Simulation summary

Calculations on TaAgCo2 in P4/mmm with SevenNet-0 (machine-learned potential) yield an elastic constant C44 of 46.38 GPa, a Poisson's ratio (Hill average) of 0.385, a longitudinal speed of sound in a polycrystal of 4.310 km/s, a transverse speed of sound in a polycrystal of 1.866 km/s and an elastic Debye temperature of 261.2 K. Calculations on InGa5As6 in P3m1 with MACE-MPA-0+D3(BJ) (machine-learned potential) yield an elastic constant C44 of 24.39 GPa, a Poisson's ratio (Hill average) of 0.308, a Vickers hardness (empirical estimate) of 4.590 GPa, a longitudinal speed of sound in a polycrystal of 4.550 km/s, a transverse speed of sound in a polycrystal of 2.397 km/s and an elastic Debye temperature of 277.1 K.